When interstitial O in cubic yttrium oxide [Ia-3] (charge -1, spin 1/2, about C1 symmetry, nucleus: Y with 6 O at 2.24 to 2.30 Å, 4.21 Å from the atom with the most spin) is calculated with PBEsol on HSE06 geometries (remark: this charge is never the stable one; the isotropic part lacks core polarization), the isotropic HFCC of ⁸⁹Y is -2.77 MHz and the Y-89 axial HFCC b (A∥ = a_iso + 2b) is -1.69 MHz.